Calculated properties

Compound & Case & Theory & Remark & Result \\
\hline
Ti_Si substitutional defect at the (101) twin boundary in MnP-type NiSi & Γ = 1/1.01 atoms/nm² & PBEsol & not checked against measurements & ΔE$_{seg}$ for the lowest-energy segregation site, bulk NiSi substitutional reference (negative = attractive) -0.96 eV \\
B substituted for Si at the Ta-terminated WC-type TaN(0001) // Pnma NiSi(010) coincidence interface & solute replacing the most open Si atom, one per 1.42 nm², 5:19 surface-cell coincidence, 7.4° rotation, strain on TaN 3.5% and -3% & r2SCAN & not checked against measurements; an idealized interface, with no sites tried inside the TaN & segregation energy relative to a substitutional site in bulk NiSi (negative = favorable segregation) -0.14 eV \\
Al substituting for Si at the coincidence interface of Pnma NiSi(010) with two sheets of graphene & substituting for Si 3.4 Å from the interface plane, one solute atom per 1.13 nm², matched at 4:21 surface cells, rotated by 12.6°, graphene strained by 2.4% and 1% & r2SCAN+rVV10 & not checked against measurements; an idealized interface, with no sites tried inside the graphene & segregation energy relative to a substitutional site in bulk NiSi (negative = favorable segregation) -0.12 eV \\